Computed values

ZnCaBaTe₃ [Cmcm, orthorhombic]; r2SCAN+rVV10; hole mass along the a-axis 0.35 mₑ; m*_h,b 0.79 mₑ; effective hole mass along the crystallographic c axis 1.1 mₑ
ZnCo₂Ge₂ [Pmma, orthorhombic]; r²SCAN; calculated energy band gap 0.00 eV